First-principles data

PbCdCoFe [No. 99] by SevenNet-l3i5 (machine-learned potential) -> bulk modulus B0 96 GPa
Cr3Te4, atomically thin sheet by DFT-PBEsol -> magnetic moment per atom 1.4 Bohr magnetons per atom
MoVN2 [No. 164], +3% biaxial strain in the (0001) plane by DFT-PBEsol -> out-of-plane strain ε⊥ for the (0001) orientation -1.399 %
Zn5Ge [No. 155], +0.75% biaxial strain in the (0001) plane by DFT-PBE -> mean in-plane normal stress in the tension-positive convention 0.973 GPa